* the reaction Si2H6* → SiH3SiH2* + H* on Si-terminated NbSi2(10-12) precovered with 9.1 Cl per nm², 1.53 nm² cell: optB88-vdW//rev-vdW-DF2 (remark: the same calculation in rev-vdW-DF2 missed its lab check on clean surfaces' barriers; the surface itself rearranges; the layer rearranges into a lower form than its reference; the layer rearranges into a higher form than its reference, and a lower one may exist; an adsorbed state may be short-lived; the layer has a lower arrangement that the search missed; counts from the reactant's rearranged layer; the top may be too high, as its layer is in a higher form than the reactant's; the search may have missed a lower arrangement of the layer; may include a further rebuilding of the surface; the barrier may be far too high, as the top wasn't joined to the reactant; getting through the layer probably has a higher barrier; no saddle, as the path falls straight to the products) proposed-path peak energy vs. separately adsorbed products 0.92 eV